DFT results

Formula & Space group & Method & Modulus of elasticity in shear [GPa] & Tensile modulus [GPa] & expt. \\
\hline
Cs3InS3 & C2/m & r²SCAN+rVV10 & 5 & 13 & - \\
Mg4NbV4P15O48 & P1 & r²SCAN+U & 42 & 103 & - \\
Ag3AlSb2S6 & R-3 & r²SCAN+rVV10 & 13 & 35 & - \\
corundum-type vanadium sesquioxide & R-3c & DFT-r2SCAN & 91 & 237 & shear modulus = 81.2 GPa (α-Al2O3 type (trigonal), single crystal, 298 K, Hill average, ultrasonic pulse) \\
dolomite calcium magnesium carbonate & R-3 & r²SCAN+U & 48 & 123 & shear modulus = 45 GPa (dolomite, isotropic polycrystal average), Young's modulus = 116.6 GPa (dolomite) \\
Bi3Te2Se & P-3m1 & r²SCAN+D4 & 17 & 43 & - \\
BaO & P-6m2 & r²SCAN+rVV10 & 23 & 62 & BaO (cubic, Fm-3m): shear modulus = 36 GPa (single crystal, 298 K, Hill average from single-crystal moduli) \\
RbTi2(PO4)3 & P213 & DFT-r2SCAN & 64 & 160 & - \\
Tl2WO6 & P2/c & r²SCAN+U & 35 & 93 & - \\
CdP6ON10 & C2/m & r²SCAN+rVV10 & 96.9 & 246 & - \\
K3LiNb4O12 & P4mm & DFT-r2SCAN & 77 & 193 & - \\
ZrGeAs & P4/nmm & DFT-r2SCAN & 69 & 173 & - \\
Lu6Zr26C31 & Pm-3m & DFT-r2SCAN & 150 & 362 & - \\
Mg2PaN3 & C2/m & DFT-r2SCAN & 68 & 176 & - \\
Dy5Lu3Os2Al2 & F-43m & DFT-r2SCAN & 26 & 70 & - \\
SiTeSe & P21/c & r²SCAN+D4 & 7 & 17 & - \\
Y2MgB4O10 & P21/c & DFT-r2SCAN & 127 & 314 & - \\
Tl2BaO2 & R-3m & r²SCAN+rVV10 & 15 & 40 & - \\
MgTaCoOs & F-43m & DFT-r2SCAN & 102 & 259 & - \\
Ga4AsP3 & P-43m & DFT-r2SCAN & 55 & 136 & - \\
MnScAlO4 & Pnma & r²SCAN+U & 57 & 150 & - \\
Al4Mo5ReN12 & Amm2 & DFT-PBEsol & 193 & 471 & - \\
Pd6Ge2Te & P-62m & r²SCAN+rVV10 & 36 & 99 & - \\
La3YSi4O14 & P1 & DFT-r2SCAN & 46 & 121 & - \\